With r2SCAN, we obtain for AgBiO<sub>2</sub> in #99 a mean electron effective mass of 1.09 electron masses.
Calculations on Y<sub>2</sub>ScInN<sub>4</sub> in #160 (-2.4% biaxial strain parallel to (0001)) with PBE yield a lattice constant a of 3.306 Å, a lattice constant c of 33.01 Å, a density of 6.277 g/cm³, a mean distance to the nearest neighbour of 2.332 Å, a shortest distance from Y to its first shell of neighbours of 2.368 Å and a longest distance from Y to its first shell of neighbours of 2.407 Å.